DFT results

With GGA-PBEsol, we obtain for Nb substituting for Mo in WMo (Cmmm) (6.25% Nb) a lattice constant a of 3.143 Å, a lattice constant b of 4.450 Å, a lattice constant c of 4.448 Å, a mean distance from the doped site to its 8 nearest neighbours of 2.740 Å and a change in volume per atom of 0.391 %.
Calculations on a two-dimensional structure of WMoTe$_{4}$ with Stillinger-Weber (force field) (remark: doubtful: the cell and its end members may not have kept one structure) yield an energy of mixing from MoTe2 and WTe2 as such sheets of 0.001 meV/atom.